Computed values

MACE-MPA-0 (machine-learned potential) gives La$_2$Ni$_4$ZnTl$_3$ (P-4m2, no. 115) a ΔE$_f$ of -0.15 eV atom⁻¹.
vdW-DF-C09 gives Cs2TaBr4I2 (I4/mmm) (remark: doubtful: it includes the strain energy of another functional's geometry) a ΔE$_f$ of -1.65 eV atom⁻¹.
HSE06 hybrid DFT gives Sc3InO (Pm-3m) (remark: doubtful: it includes the strain energy of another functional's geometry) a ΔE$_f$ of -1.53 eV atom⁻¹.
DFT (PBEsol) predicts that Sc$_3$Nb$_3$Rh$_4$In$_6$ (Amm2, no. 38) has a ΔE$_f$ of -0.46 eV atom⁻¹.